According to HSE06 on r2SCAN+rVV10 geometries, the alpha-PbO2-type polymorph of TiO2 with 1 lutetium and 1 tantalum co-substituted for titanium in every 16 formula units (lowest arrangement found, stress-free) (remark: the same calculation in r2SCAN+rVV10 missed its lab check; the rutile cell can't hold a distortion that may lower it; these methods wrongly put other TiO2 phases below rutile; the α-PbO2-type cell's phonons weren't tested) has an energy relative to the rutile phase of -25.6 meV per formula unit.

At the LDA level, C-alloyed anatase TiO2 with 1 C on the Ti sublattice per 16 formula units (stress-free) (remark: the same calculation in r2SCAN+rVV10 missed its lab check; these methods wrongly put other TiO2 phases below rutile) shows an energy relative to the rutile phase of -4.3 meV per formula unit.